First-principles data

Q: What does r2SCAN give for substitutional Cd on the In site in InAl2P3 [Cm] (substituted fraction x = 1/6)?
A: The computed largest energy gap near the Fermi level is 2.130 eV and the computed highest occupied to lowest unoccupied eigenvalue gap is 0.000 eV.

Task: estimate the optB88-vdW result for GeSb2Se4 [R3m].
Answer: cell volume per atom 27.8 A^3/atom

Task: estimate the PBE+D3(BJ) result for substitutional Al on the Ti site in TiSnSe4 [P-3m1] (+1% (0001) epitaxial strain, dopant fraction 1/4).
Answer: DOS within ~0.4 eV of E_F 0.241 states/eV per atom

Q: What does PBEsol give for the Hf6Al2CN(110) surface [C2/m] (slab thickness = 12.7 Å)?
A: The electron work function is 3.41 eV.